YAlCO in P63mc | HSE06 | elastic stiffness coefficient c<sub>13</sub> 104.2 GPa | elastic stiffness coefficient c<sub>33</sub> 285.9 GPa | elastic stiffness coefficient c<sub>44</sub> 116.0 GPa | ν<sub>H</sub> 0.227 | v<sub>L</sub> (polycrystal) 8.325 km/s | speed of sound (shear waves, polycrystal) 4.945 km/s
Mn3ZnS2Te2 in Pm | HSE06 | minimum distance from Te to its nearest neighbors 2.617 Å | largest Te–ligand distance in the first coordination shell 2.778 Å
MnGa<sub>4</sub> in Im-3m, +2% biaxial strain in the (001) plane | PBEsol+DMFT | maximum dynamically screened moment of a d shell in the paramagnetic state 0.738 Bohr magnetons | maximum equal-time d-shell moment 2.042 Bohr magnetons | quasiparticle mass enhancement 1/Z 1.778
Sc2S3 in P-3m1 | PET-MAD-S 1.6+D3(BJ) (machine-learned potential) | formation enthalpy -2.23 eV per atom [expt.: Sc2S3 (Fddd): formation enthalpy = -1171.5 kJ/mol (298 K)]
InSb | M06-2X | theoretical bandgap 2.70 eV [expt.: band gap = 0.18 eV (zincblende, 298 K)]
BSH in P21/m | LDA (remark: without LO-TO splitting) | highest optical phonon frequency at Γ 2554 1/cm
VNi<sub>2</sub>Al in Fm-3m | r²SCAN | optical reflectivity at a wavelength of 589 nm 51.57 % | k (589 nm) 2.280 | refractive index at a wavelength of 193 nm 1.678 | k (193 nm) 1.927
YMgLa<sub>2</sub> in Fm-3m | BLYP | formation enthalpy 0.01 eV per atom